First-principles data

Compound  Case  Theory  Remark  log10 diffusion coefficient (cm²/s) of the defect with charge +1 at T = 100 °C  log10 diffusion coefficient (cm²/s) of the defect with charge +1 at T = 200 °C  log10 diffusion coefficient (cm²/s) of the defect with charge +1 at T = 300 °C  log10 diffusion coefficient (cm²/s) of the defect with charge +1 at T = 400 °C
H_i defect in amorphous In-W oxide, cation ratio In:W = 14:1  156-atom sample no. 5  HSE06 + transition-state theory with r2SCAN prefactors  a learned potential made the glass; the activation energy is too high, to judge by measurements on In-Ga-Zn oxides  -19.7  -15.7  -13.1  -11.3
H_i defect in amorphous Ga-Zn oxide, cation ratio Ga:Zn = 5:1  174-atom sample no. 6  HISS + transition-state theory with r2SCAN prefactors  a learned potential made the glass; the activation energy is too high, to judge by measurements  -26.6  -21.2  -17.6  -15.0
amorphous indium aluminum zinc oxide (In:Al:Zn = 3:1:2 in atomic ratio) with interstitial hydrogen  154-atom sample no. 2  r2SCAN + transition-state theory  a learned potential made the glass; the activation energy is too high, to judge by measurements on In-Ga-Zn oxides  -18.6  -15.0  -12.6  -11.0
amorphous indium gallium tin oxide (In:Ga:Sn = 4:1:1 in atomic ratio) with interstitial hydrogen  155-atom sample no. 4  HISS + transition-state theory with r2SCAN prefactors  a learned potential made the glass; the activation energy is too high, to judge by measurements on In-Ga-Zn oxides  -23.6  -18.9  -15.7  -13.5